a-InGaZnO (In:Ga:Zn = 2:1:3), O atom (bonded to 1 In, 1 Ga and 1 Zn; to 1 In, 1 Ga and 2 Zn without the defect; 3.43 Å from the defect) at interstitial H (charge +1; as a hydroxyl; nearest metals Zn at 2.4 Å, Zn at 2.5 Å, Zn at 2.6 Å, Ga at 2.9 Å and Zn at 3.2 Å) by r2SCAN (remark: such values missed their lab check; a learned potential made the glass; includes a lasting rearrangement of the glass) → quadrupole coupling C_Q of ¹⁷O 4.49 MHz, field-gradient asymmetry η 0.11